1. Sc2Co3Zn [#194]: r2SCAN meta-GGA scandium 3d occupation number per atom 2.0, occupied Sc 3d band center relative to the Fermi level -2.06 eV, cobalt 3d occupation number per atom 7.8, occupied Co 3d band center relative to the Fermi level -2.58 eV, zinc 3d occupation number per atom 9.9, occupied Zn 3d band center relative to the Fermi level -7.51 eV
2. MgCo2Ga2 [#83]: r2SCAN meta-GGA cobalt 3d occupation number per atom 8.0, centroid of the occupied Co 3d PDOS (E_VBM = 0) -1.75 eV, gallium 4s occupation number per atom 1.2, centroid of the occupied Ga 4s PDOS (E_VBM = 0) -7.18 eV, gallium 4p occupation number per atom 2.7, centroid of the occupied Ga 4p PDOS (E_VBM = 0) -3.78 eV
3. TlPt2Se3 [#164]: r2SCAN meta-GGA thallium 6s occupation number per atom 1.9, centroid of the occupied Tl 6s PDOS (E_VBM = 0) -5.12 eV, thallium 6p occupation number per atom 1.1, platinum 5d occupation number per atom 8.7, centroid of the occupied Pt 5d PDOS (E_VBM = 0) -3.30 eV, selenium 4p occupation number per atom 4.3
4. GdCoSi2 [#63]: r2SCAN meta-GGA gadolinium 5d occupation number per atom 2.3, occupied Gd 5d band center relative to the Fermi level -2.88 eV, gadolinium 4f occupation number per atom 7.0, occupied Gd 4f band center relative to the Fermi level -4.88 eV, cobalt 3d occupation number per atom 8.1, occupied Co 3d band center relative to the Fermi level -1.70 eV